PBEsol + harmonic transition-state theory on rescaled r2SCAN geometries and vibrations predicts that interstitial F (F$_{\mathrm{i}}$) diffusion in titanium monosilicide (TiSi) (#62) (fastest diffusion direction [010], 1 bar F$_2$, dilute limit assumed, compound formation neglected) (remark: not checked against measurements; beyond the dilute limit, so only a formal value) has a base-10 logarithm of the permeability in atoms per meter per second at 100 °C of 11.7 and a base-10 logarithm of the permeability in atoms per meter per second at 400 °C of 14.4.
PBEsol + harmonic transition-state theory on rescaled r2SCAN geometries and vibrations predicts that interstitial N (N$_{\mathrm{i}}$) diffusion in titanium (Ti) (#194) (parallel to [001], where diffusion is fastest, NH$_3$ and H$_2$ partial pressures of 1 bar each, dilute-solution approximation, ignoring compound formation) (remark: the same calculation in r2SCAN missed its lab check on diffusivities; beyond the dilute limit, so only a formal value) has a base-10 logarithm of the permeability in atoms per meter per second at 100 °C of 36.1, a base-10 logarithm of the permeability in atoms per meter per second at 400 °C of 30.7 and a base-10 logarithm of the permeability in atoms per meter per second at 800 °C of 28.5.